r²SCAN-D4/SMD//B3LYP-D4 with 12 explicit outer waters predicts that the displacement of 2 H₂O from [Fe(H₂O)₆]²⁺(aq) by C₂O₄²⁻(aq) to form [Fe(C₂O₄)(H₂O)₄](aq) (ligand, in any protonation state: oxalate) (remark: the same calculation in ωB97M-V/SMD missed its lab check; the method's mean absolute error on like measurements is 1.9 log units) has a log10 of the binding constant at 25 °C of 6.7. PBE0-D3(BJ)/SMD//B3LYP-D4 with no outer waters gives the aqueous equilibrium [Y(H2O)8]³⁺ + C2H4O7P2⁴⁻ ⇌ [Y(C2H5O7P2)(OH)(H2O)6]⁻ + H2O (ligand, in any protonation state: 1-hydroxyethane-1,1-diphosphonate) (remark: the same calculation in ωB97M-V/SMD missed its lab check; the method's mean absolute error on like measurements is 8.8 log units) a log10 of the binding constant at 25 °C of 30.0. ωB97M-V/SMD//B3LYP-D4 with 12 explicit outer waters predicts that the aqueous equilibrium [Co(H2O)6]²⁺ + C2H2O2S²⁻ ⇌ [Co(C2H2O2S)(H2O)4] + 2 H2O (ligand, in any protonation state: thioglycolate) (remark: this method missed its lab check; the method's mean absolute error on like measurements is 1.8 log units) has a log10 of the binding constant at 25 °C of 9.3 and a standard Gibbs energy of reaction at 25 °C of -53.1 kJ/mol. LC-ωPBE-D3(BJ)/SMD//B3LYP-D4 with no outer waters predicts that the formation of [InF₂(H₂O)₄]⁺ from [InF(H₂O)₅]²⁺ and F⁻ in water with loss of H₂O (remark: the same calculation in ωB97M-V/SMD missed its lab check; the method's mean absolute error on like measurements is 8.8 log units; a structure keeps a stray imaginary mode) has a log10 of the binding constant at 25 °C of 17.4. DLPNO-CCSD(T)/CBS//B3LYP-D4 plus ωB97M-V/SMD solvation with no outer waters gives the aqueous-phase ligand substitution [Sn(H₂O)₅]²⁺ + C₅H₇O₂⁻ → [Sn(C₅H₇O₂)(H₂O)₂]⁺ + 3 H₂O (ligand, in any protonation state: acetylacetonate) (remark: the same calculation in ωB97M-V/SMD missed its lab check; the method's mean absolute error on like measurements is 9.5 log units) a log10 of the binding constant at 25 °C of 23.1. PBE0-D3(BJ)/SMD//B3LYP-D4 with 12 explicit outer waters predicts that the formation of [Zn(C₅H₅N)(H₂O)₅]²⁺ from [Zn(H₂O)₆]²⁺ and C₅H₅N in aqueous solution with release of H₂O (ligand, in any protonation state: pyridine) (remark: the same calculation in ωB97M-V/SMD missed its lab check; the method's mean absolute error on like measurements is 2.2 log units) has a log10 of the binding constant at 25 °C of 3.8. ωB97M-V/SMD//B3LYP-D4 with 12 explicit outer waters plus a DLPNO-CCSD(T) correction found without them gives complex formation in water (C₂H₄NO₂⁻ + [Co(H₂O)₆]³⁺ ⇌ [Co(C₂H₄NO₂)(H₂O)₄]²⁺ + 2 H₂O) (ligand, in any protonation state: glycinate) (remark: the same calculation in ωB97M-V/SMD missed its lab check; the method's mean absolute error on like measurements is 2.3 log units) a log10 of the binding constant at 25 °C of 23.8. r²SCAN-D4/SMD//B3LYP-D4 with 12 explicit outer waters predicts that the aqueous equilibrium [Al(H2O)6]³⁺ + C4H5NO4²⁻ ⇌ [Al(C4H5NO4)(H2O)3]⁺ + 3 H2O (ligand, in any protonation state: iminodiacetate) (remark: the same calculation in ωB97M-V/SMD missed its lab check; the method's mean absolute error on like measurements is 1.9 log units; a structure keeps a stray imaginary mode) has a log10 of the binding constant at 25 °C of 13.2. r²SCAN-D4/SMD//B3LYP-D4 with no outer waters predicts that the aqueous-phase ligand exchange [Cu(H₂O)₄]⁺ + C₅HF₆O₂⁻ → [Cu(C₅HF₆O₂)(H₂O)₂] + 2 H₂O (ligand, in any protonation state: hexafluoroacetylacetonate) (remark: the same calculation in ωB97M-V/SMD missed its lab check; the method's mean absolute error on like measurements is 8.8 log units) has a log10 of the binding constant at 25 °C of 6.5. PBE0-D3(BJ)/SMD//B3LYP-D4 with 12 explicit outer waters gives the displacement of one H₂O from [Zn(H₂O)₆]²⁺(aq) by C₂H₃O₂⁻(aq) to form [Zn(C₂H₃O₂)(H₂O)₅]⁺(aq) (ligand, in any protonation state: acetate) (remark: the same calculation in ωB97M-V/SMD missed its lab check; the method's mean absolute error on like measurements is 2.2 log units) a log10 of the binding constant at 25 °C of 3.0. LC-ωPBE-D3(BJ)/SMD//B3LYP-D4 with no outer waters predicts that the aqueous equilibrium [Ga(H2O)6]³⁺ + C2H3N3 ⇌ [Ga(C2H3N3)(H2O)5]³⁺ + H2O (ligand, in any protonation state: 1,2,3-triazole) (remark: the same calculation in ωB97M-V/SMD missed its lab check; the method's mean absolute error on like measurements is 8.8 log units) has a log10 of the binding constant at 25 °C of 2.5. ωB97M-V/SMD//B3LYP-D4 with no outer waters predicts that the aqueous equilibrium [Ga(H2O)6]³⁺ + C3H6NO2⁻ ⇌ [Ga(C3H6NO2)(H2O)4]²⁺ + 2 H2O (ligand, in any protonation state: L-alaninate) (remark: this method missed its lab check; the method's mean absolute error on like measurements is 8.1 log units) has a log10 of the binding constant at 25 °C of 22.1 and a standard Gibbs energy of reaction at 25 °C of -126.2 kJ/mol. ωB97M-V/SMD//B3LYP-D4 with 12 explicit outer waters gives H₂O/F⁻ ligand exchange in water ([AlF₅(H₂O)]²⁻ → [AlF₆]³⁻) (remark: this method missed its lab check; the method's mean absolute error on like measurements is 1.8 log units) a log10 of the binding constant at 25 °C of 1.3 and a standard Gibbs energy of reaction at 25 °C of -7.4 kJ/mol. PBE0-D3(BJ)/SMD//B3LYP-D4 with 12 explicit outer waters predicts that the aqueous-phase ligand substitution [Pd(H₂O)₄]²⁺ + C₅H₇O₂⁻ → [Pd(C₅H₇O₂)(H₂O)₂]⁺ + 2 H₂O (ligand, in any protonation state: acetylacetonate) (remark: the same calculation in ωB97M-V/SMD missed its lab check; the method's mean absolute error on like measurements is 2.2 log units; a structure keeps a stray imaginary mode) has a log10 of the binding constant at 25 °C of 17.0. ωB97M-V/SMD//B3LYP-D4 with 12 explicit outer waters predicts that the aqueous equilibrium [Ni(H2O)6]²⁺ + C9H6NO⁻ ⇌ [Ni(C9H6NO)(H2O)4]⁺ + 2 H2O (ligand, in any protonation state: 8-hydroxyquinolinate) (remark: this method missed its lab check; the method's mean absolute error on like measurements is 1.8 log units) has a log10 of the binding constant at 25 °C of 13.3 and a standard Gibbs energy of reaction at 25 °C of -75.9 kJ/mol. PBE0-D3(BJ)/SMD//B3LYP-D4 with no outer waters gives the aqueous complexation reaction [Ru(H₂O)₆]³⁺ + F⁻ = [RuF(H₂O)₅]²⁺ + H₂O (remark: the same calculation in ωB97M-V/SMD missed its lab check; the method's mean absolute error on like measurements is 8.8 log units) a log10 of the binding constant at 25 °C of 21.7. ωB97M-V/SMD//B3LYP-D4 with no outer waters gives the aqueous-phase ligand substitution [Co(H₂O)₆]²⁺ + C₃H₆NO₃⁻ → [Co(C₃H₆NO₃)(H₂O)₄]⁺ + 2 H₂O (ligand, in any protonation state: L-serinate) (remark: this method missed its lab check; the method's mean absolute error on like measurements is 8.1 log units) a log10 of the binding constant at 25 °C of 13.1 and a standard Gibbs energy of reaction at 25 °C of -74.7 kJ/mol. ωB97M-V/C-PCM//B3LYP-D4 with no outer waters gives the aqueous equilibrium [Cu(H2O)6]²⁺ + C2H3N3 ⇌ [Cu(C2H3N3)(H2O)5]²⁺ + H2O (ligand, in any protonation state: 1,2,3-triazole) (remark: the same calculation in ωB97M-V/SMD missed its lab check) a log10 of the binding constant at 25 °C of 4.9. r²SCAN-D4/SMD//B3LYP-D4 with 12 explicit outer waters predicts that the aqueous equilibrium [Cd(H2O)7]²⁺ + C2H3O2⁻ ⇌ [Cd(C2H3O2)(H2O)5]⁺ + 2 H2O (ligand, in any protonation state: acetate) (remark: the same calculation in ωB97M-V/SMD missed its lab check; the method's mean absolute error on like measurements is 1.9 log units) has a log10 of the binding constant at 25 °C of 3.2. ωB97M-V/C-PCM//B3LYP-D4 with no outer waters predicts that the replacement of H₂O in [VF₃(H₂O)₃] by F⁻ to form [VF₄(H₂O)₂]⁻ in aqueous solution (remark: the same calculation in ωB97M-V/SMD missed its lab check) has a log10 of the binding constant at 25 °C of 14.0. r²SCAN-D4/SMD//B3LYP-D4 with no outer waters gives [Fe(NH₃)₅(H₂O)]^3+ + NH₃ <=> [Fe(NH₃)₆]^3+ + H₂O (aqueous) (remark: the same calculation in ωB97M-V/SMD missed its lab check; the method's mean absolute error on like measurements is 8.8 log units) a log10 of the binding constant at 25 °C of 6.5. r²SCAN-D4/SMD//B3LYP-D4 with no outer waters predicts that the ligand-exchange reaction [Ag(H₂O)₅]⁺ + C₂H₃N₃ → [Ag(C₂H₃N₃)(H₂O)₂]⁺ + 3 H₂O in aqueous solution (ligand, in any protonation state: 1,2,4-triazole) (remark: the same calculation in ωB97M-V/SMD missed its lab check; the method's mean absolute error on like measurements is 8.8 log units; a structure keeps a stray imaginary mode) has a log10 of the binding constant at 25 °C of 4.6. ωB97M-V/SMD//B3LYP-D4 with 12 explicit outer waters predicts that the aqueous equilibrium [Cu(C3H2O4)(H2O)2]⁻ + C3H2O4²⁻ ⇌ [Cu(C3H2O4)2(H2O)]³⁻ + H2O (ligand, in any protonation state: malonate) (remark: this method missed its lab check; the method's mean absolute error on like measurements is 1.8 log units) has a log10 of the binding constant at 25 °C of -3.5 and a standard Gibbs energy of reaction at 25 °C of 20.0 kJ/mol. ωB97M-V/SMD//B3LYP-D4 with 12 explicit outer waters gives the aqueous equilibrium [Ag(CN)3]²⁻ + CN⁻ ⇌ [Ag(CN)4]³⁻ (ligand, in any protonation state: cyanide) (remark: this method missed its lab check; the method's mean absolute error on like measurements is 1.8 log units) a log10 of the binding constant at 25 °C of -2.1 and a standard Gibbs energy of reaction at 25 °C of 12.2 kJ/mol.